Calculated properties

Formula & Method & Remark & Reaction enthalpy at 298 K [kJ/mol] \\
\hline
the gas-phase oxygen transfer Rh(CH2CHCH2)(CO)2 + N2O → RhO(CH2CHCH2)(CO)2 + N2 & PBE0-D3(BJ)//ωB97X-D3(BJ) & the same calculation in ωB97M-V missed its lab check on transition metals' reaction enthalpies; a species has a lower, rearranged form & 69.5 \\
homogeneous gas-phase protolytic reaction between WO$_{2}$Cl$_{2}$ and CH$_{3}$SH producing WO$_{2}$(CH$_{3}$S)Cl and HCl & CCSD(T)//ωB97X-D3(BJ) & the same calculation in ωB97M-V missed its lab check on transition metals' reaction enthalpies & 18.9 \\
HfH$_{2}$(CH$_{3}$O)$_{2}$ + BH$_{3}$ → HfH$_{3}$(CH$_{3}$O) + BH$_{2}$OCH$_{3}$ (gas-phase ligand exchange) & CCSD(T)//ωB97X-D3(BJ) & not checked against measurements & 57.7 \\
the gas-phase abstraction Al(C2H5)3 + Br → Al(C2H4)(C2H5)2 + HBr & PBE0-D3(BJ)//ωB97X-D3(BJ) & - & -13.6 \\